Simulation summary

gaseous In(CF3)3, name: tris(trifluoromethyl)indium
functional: ωB97X-D3(BJ)
central atom–ligand distance d(In–C): 2.196 Å
angle C-In-C: 120 degrees

ZnInGaO4 in R3m, P dopant on an O site (P_O), ordered structural model, O site with 3 Ga and 1 Zn nearest neighbors, q = +1, P displaced from the site after relaxation
functional: HSE06 hybrid DFT
remark: its small supercell probably lowers the symmetry
on-site force constant of P along the softest direction: 16.0 eV/Å²
intermediate principal value of the onsite force-constant tensor Φii of the phosphorus atom: 28.6 eV/Å²
on-site IFC of P (stiffest axis): 30.8 eV/Å²

reaction ScOBr(g) → ScBr(g) + O(g)
functional: PBE0-D3(BJ)//ωB97X-D3(BJ)
remark: not checked against measurements; a ground state's spin is unsure
bond dissociation energy (BDE) at 0 K: 6.92 eV

bare Ir(111), Cl atom (bonded to Ta) of intact adsorbed TaCl5, coverage 0.98 per nm²
functional: PBEsol ΔSCF on r2SCAN+rVV10 geometries
remark: not checked against measurements; a charge-transfer final state, so the main line may lie higher
chemical shift ΔEb of the Cl 2p3/2 photoelectron line against TaCl5 vapour (Cl on Ta, 2.27 Å from its non-hydrogen neighbour) once the substrate's work function before adsorption is added: -2.58 eV

amorphous indium-zinc oxide (1:1 In:Zn), O atom (bonded to 3 In and 1 Zn; 3.92 Å from the defect) at an O vacancy holding one H (charge +1; as H on metal; the missing O was bonded to 1 In and 3 Zn; nearest metals Zn at 1.9 Å, Zn at 2.0 Å, Zn at 2.2 Å, In at 2.4 Å and Zn at 3.0 Å)
functional: r2SCAN meta-GGA
remark: not checked against measurements; a learned potential made the glass; without the cell's charged background, about 0.2 eV higher per unit of positive charge; with the core hole its sign may differ
initial-state ΔBE(O 1s) vs. the O mean in the defect-free film: -0.51 eV
defect-induced initial-state shift in the O 1s binding energy of the same atom: -0.06 eV

Al(C2H5)Cp adsorbed on Al-terminated RuAl(100)
functional: rev-vdW-DF2
closest Al(ads)–Ru(surf) contact: 2.52 Å
minimum Al(ads)-Al(surf) bond distance: 2.54 Å
closest C(ads)–Al(surf) contact: 2.21 Å
longest Al-C bond length in the adsorbate: 2.15 Å
longest C-C bond length in the adsorbate: 1.61 Å

wurtzite Al0.75Sc0.25N alloyed with Be at 8.33% of the metal sites and O at 8.33% of the non-metal sites, fully relaxed Al32Sc12Be4N44O4 supercell, one special quasi-random structure
functional: DFT-LDA
remark: the same calculation in r2SCAN+rVV10 missed its lab check
electronic dielectric constant in the basal plane: 4.99
electronic dielectric constant along [0001]: 5.28

amorphous oxide with a metal composition of In:Ga:Zn = 3:1:2, Ga atom (neighbours O at 1.83, 1.83, 1.88 and 1.90 Å; nearest metal In at 3.01 Å), quenched sample no. 7, free of defects
functional: r2SCAN ΔSCF
remark: not checked against measurements; a learned potential made the glass
ΔEB(Ga 2p) with respect to the pristine-film Ga average: 0.03 eV

antiparallel bilayer of ZrSe2 on GaSe sliding from AbbA BaC to AbbA CbA stacking, stacking listed bottom to top, anions in uppercase, layers strained to a common in-plane lattice constant
functional: r2SCAN+rVV10
remark: not checked against measurements
a: 3.769 Å
GaSe layer strain (biaxial): 0.49 %
ZrSe2 layer strain (biaxial): -0.59 %
change in the vacuum-to-vacuum electric potential difference, top minus bottom: -50.6 mV
switchable 2D polarisation (half the magnitude of the change in vertical dipole per unit area): 0.224 pC/m
interlayer binding energy (in AbbA CbA stacking): 16.58 meV/Å²

bare Cu(111), reaction MoCl5 → MoCl4* + Cl*, 0.88 nm² cell
functional: rev-vdW-DF2//r2SCAN+rVV10
remark: r2SCAN+rVV10 missed its lab check on barriers
ETS − EIS, with the adsorbed state as initial state (IS): 0.24 eV
energy of the transition state with respect to the separated reactants: -2.39 eV

Ta(CH3)2Cl(ads) → Ta(CH3)2(ads) + Cl(ads) on Si-terminated TaSi2(10-12)
functional: RPBE//rev-vdW-DF2
remark: the surface itself rearranges
forward barrier Ea,fwd, referenced to the adsorbed reactant: 0.55 eV

amorphous oxide with a metal composition of In:Ga:Zn = 2:1:1, O atom (bonded to 1 In and 2 Ga; 2.89 Å from the defect) at interstitial H (charge +1; as a hydroxyl; nearest metals Ga at 2.4 Å, In at 2.7 Å, In at 2.8 Å, Ga at 2.9 Å and Zn at 3.0 Å)
functional: LAK on r2SCAN geometries
remark: such values missed their lab check; a learned potential made the glass
¹⁷O quadrupole coupling constant (C_Q): 4.11 MHz

gas-phase reaction Co(CO)2(NO)(NCMe) → Co(CO)2(NO) + MeCN, NCMe: acetonitrile
functional: a collision-limit estimate on PBE0-D3(BJ)
remark: not checked against measurements
log10 of an upper bound on the high-pressure rate constant in s⁻¹ at 200 °C: 7.4
log10 of an upper bound on the high-pressure rate constant in s⁻¹ at 300 °C: 9.2
log10 of an upper bound on the high-pressure rate constant in s⁻¹ at 400 °C: 10.5

O vacancy near the interface of HfO2/SiO2 on Si(001), in amorphous SiO2, 2.2 Å from interface 1 with the upper Si(001) face, site coordinated by 2 Si
functional: TASK
remark: one site in one model; not converged with the cell's size; the same calculation in HSE06 missed its lab check
effective correlation energy U for defect charge q = +1: 0.66 eV

gas-phase fragmentation of the TaF2(NH2)⁻ anion to TaF2⁻ and neutral NH2
functional: ωB97M-V//ωB97X-D3(BJ)
remark: not checked against measurements; a ground state's spin is unsure
dissociation energy D_0: 3.64 eV

gas-phase dissociation nHexNH2 → NH2CH2CH2CH2CH2 + C2H5, parent molecule: hexylamine
functional: PBE0-D3(BJ)//ωB97X-D3(BJ)
remark: not checked against measurements
bond dissociation energy (BDE) at 0 K: 3.59 eV

NO–NiSi(010) adsorption system (nickel/silicon surface termination, Miller indices in the b < a < c setting)
functional: RPBE//rev-vdW-DF2
remark: the same calculation in rev-vdW-DF2 missed its lab check on binding energies
harmonic-oscillator adsorption free energy at 10 Pa, 200 °C: -0.55 eV
harmonic-oscillator adsorption free energy at 10 Pa, 300 °C: -0.29 eV
harmonic-oscillator adsorption free energy at 10 Pa, 400 °C: -0.03 eV

Al in Fm-3m, stretched along [110], otherwise unconstrained
functional: RPBE
remark: not checked against measurements
nominal tensile strain at the stress maximum: 15 %

gas-phase fragmentation of the Pt(CO)2(PH3)⁻ anion to Pt(CO)2⁻ and neutral PH3
functional: ωB97M-V//ωB97X-D3(BJ)
remark: not checked against measurements
dissociation energy D_0: 0.69 eV

4H-SiC/SiO2 heterostructure formed on the polar faces (model no. 4), O atom (bonded to 1 C at 1.47 Å and 1 Si at 1.67 Å with an angle of 120°; 0.6 Å into the amorphous SiO2 from the interface at the C face (000-1) of 4H-SiC) in a stack
functional: HSE06 ΔSCF
remark: atoms' shifts narrowly missed their lab check; one small model of the interface
oxygen 1s binding energy minus its average over the interior of the amorphous SiO2 layer: -0.55 eV

amorphous Si4O5N2 network, one Xe atom, transition state, bottleneck of one cell, ring atoms: 9 Si, 2 N and 7 O, center to nearest atom of unperturbed glass: 1.84 Å, shortest contact: 2.61 Å for Xe–O
functional: r2SCAN+rVV10
remark: a learned potential made the glass
harmonic vibrational frequency of the guest's highest mode with the glass atoms frozen: 200 1/cm
ω_harm of the guest (2nd highest mode, fixed host): 150 1/cm

the first intermediate in the aqueous cleavage of the Si-O bond of SiF3-OSiH3 (a cluster model of SiO2) by H2SO4, 3 further explicit waters, etchant at 1 mol/L, its parts already together, associative path; at this point: adduct
functional: B3LYP-D4/C-PCM
length of the Si–O bond to the leaving group: 1.661 Å

an isolated pair of neutral Sc and Bi atoms, lowest electronic state found, spin-unrestricted
functional: scalar-relativistic CCSD(T)
remark: unlike r2SCAN's
net number of unpaired spins at a separation of 1.5 Å: 0.00

bare Ru(0001), reaction Hf(NMe2)4 → Hf(NMe2)3* + NMe2* (Hf(NMe2)4 = tetrakis(dimethylamido)hafnium) at a full inhibitor layer of butanethiol (bound by BuSH → C4H9S* + ½ H2; 5.7 per nm²), less one molecule per cell,, 1.57 nm² cell
functional: r2SCAN+rVV10
remark: not checked against measurements; from a constrained structure, not a true saddle
energy of the transition state with respect to the separated reactants: 4.49 eV
ETS − EIS, with the adsorbed state as initial state (IS): 5.15 eV
ETS(inhibited) − ETS(uninhibited), each at its best site: 7.69 eV